[r2SCAN+rVV10 with HSE06 band edges] CdI2-type NiO2, Cl_O center: ZPL position for hole capture by a center of charge 0 = 1.67 eV, relaxation energy for hole capture in charge state 0 = 0.23 eV, avg. phonon energy (h⁺ capture at q = 0) = 53 meV, lower bound on the HR factor for hole capture at charge 0 = 4.2, classical energy barrier for hole capture by multiphonon emission at charge 0 = 2.31 eV, vertical emission energy for radiative hole capture by the 0 state = 1.45 eV
[r2SCAN with HSE06 band edges] AgZn2GaSe4 (#121), Si_Ga center, at the defect's most favorable μ limit: charge-state +1 formation energy (EF at the VB maximum) = -0.59 eV, charge-state 0 formation energy (EF at the VB maximum) = 1.23 eV, charge-state -1 formation energy (EF at the VB maximum) = 3.67 eV